Crystal & Space group & System & Theory & ⁶⁹Ga nuclear quadrupole coupling eQV_zz/h [MHz] & N↑ − N↓ in the atom's Voronoi cell [electrons] \\
\hline
wurtzite GaN & P63mc & Cd on Ga's site next to Cd on Ga's site, charge -1, spin 1/2, about Cs symmetry, nucleus: Ga with 4 N at 1.92 to 1.96 Å, 5.04 Å from the atom with the most spin, mean of 2 alike & DD-PBE0 on HSE06 geometries & -6.66 & 0.001 \\
beta-Ga$_{2}$O$_{3}$ & - & Ca atom occupying a Ga lattice site, charge 0, spin 1/2, on the Ga site with 6 O at a mean 2.00 Å, about C1 symmetry, nucleus: Ga with 6 O at 1.94 to 2.08 Å, 4.41 Å from the atom with the most spin & r2SCAN on HSE06 geometries & 11.5 & 0.000 \\